Task: estimate the r2SCAN+rVV10 result for polar orthorhombic (Pca21) ZrO2 with Gd on 6.25% of the cation sites, Ga on 6.25% of the cation sites and compensating vacancies on 3.12% of the O sites (stress-free, one quasi-random Zr28Gd2Ga2O62 cell).
Answer: mean Bader charge of Gd 2.21 e, mean Bader charge of Zr 2.68 e, mean Bader charge of Ga 1.99 e and mean Bader charge of O -1.35 e

Q: What does r2SCAN+rVV10 give for ZrO<sub>2</sub>:Gd (Pca2₁, 6.25% cation-site substitution, 1.56% of O sites vacant for charge balance) (epitaxially strained to the (001) plane of the polar phase at +2% biaxial strain, in its own lowest-energy orientation, single Zr<sub>30</sub>Gd<sub>2</sub>O<sub>63</sub> SQS)?
A: The mean Bader charge of Gd is 2.22 e, the mean Bader charge of Zr is 2.69 e and the mean Bader charge of O is -1.35 e.

Task: estimate the r2SCAN+rVV10 result for the antipolar Pbca polymorph of ZrO<sub>2</sub> containing 3.12% gadolinium in its cation sublattice and 1.56% fluorine in its anion sublattice (fully relaxed, single Zr<sub>31</sub>GdO<sub>63</sub>F SQS).
Answer: mean Bader charge of Gd 2.22 e, mean Bader charge of Zr 2.69 e, mean Bader charge of O -1.35 e and mean Bader charge of F -0.82 e

Task: estimate the r2SCAN+rVV10 result for ZrO<sub>2</sub> in the tetragonal P42/nmc phase with 3.12% gadolinium and 3.12% tantalum substitution on the cation sublattice (fully relaxed, single Zr<sub>30</sub>GdTaO<sub>64</sub> SQS).
Answer: mean Bader charge of Gd 2.22 e, mean Bader charge of Zr 2.70 e, mean Bader charge of Ta 3.00 e and mean Bader charge of O -1.35 e

Q: What does r2SCAN+rVV10 give for the antipolar Pbca phase of HfO<sub>2</sub> with Gd and Ta substituted on 6.25% and 6.25% of the cation sites, respectively (fully relaxed, single Hf<sub>28</sub>Gd<sub>2</sub>Ta<sub>2</sub>O<sub>64</sub> SQS)?
A: The mean Bader charge of Gd is 2.21 e, the mean Bader charge of Hf is 2.73 e, the mean Bader charge of Ta is 3.04 e and the mean Bader charge of O is -1.36 e.

Q: What does r2SCAN+rVV10 give for Hf<sub>0.5</sub>Zr<sub>0.5</sub>O<sub>2</sub>:Gd (Pca2₁, 12.5% cation-site substitution, 3.12% of O sites vacant for charge balance) ((001) layer biaxially strained by +2%, one Hf<sub>14</sub>Zr<sub>14</sub>Gd<sub>4</sub>O<sub>62</sub> quasirandom cell, no configurational averaging)?
A: The mean Bader charge of Gd is 2.21 e, the mean Bader charge of Hf is 2.72 e, the mean Bader charge of Zr is 2.68 e and the mean Bader charge of O is -1.36 e.

Q: What does r2SCAN+rVV10 give for Gd,Sc-codoped t-Hf<sub>0.5</sub>Zr<sub>0.5</sub>O<sub>2</sub> (P42/nmc) with 6.25% Gd and 6.25% Sc on the cation sublattice and 3.12% of O sites vacant for charge compensation (fully relaxed, single Hf<sub>14</sub>Zr<sub>14</sub>Gd<sub>2</sub>Sc<sub>2</sub>O<sub>62</sub> SQS)?
A: The mean Bader charge of Gd is 2.22 e, the mean Bader charge of Hf is 2.73 e, the mean Bader charge of Zr is 2.69 e, the mean Bader charge of Sc is 2.13 e and the mean Bader charge of O is -1.36 e.

Q: What does r2SCAN+rVV10 give for antipolar Hf<sub>0.5</sub>Zr<sub>0.5</sub>O<sub>2</sub> (orthorhombic, Pbca, No. 61) with cation-site occupancies of 3.12% Gd and 3.12% Sc and a compensating O-site vacancy fraction of 1.56% (fully relaxed, single Hf<sub>15</sub>Zr<sub>15</sub>GdScO<sub>63</sub> SQS)?
A: The mean Bader charge of Gd is 2.18 e, the mean Bader charge of Hf is 2.72 e, the mean Bader charge of Zr is 2.69 e, the mean Bader charge of Sc is 2.14 e and the mean Bader charge of O is -1.36 e.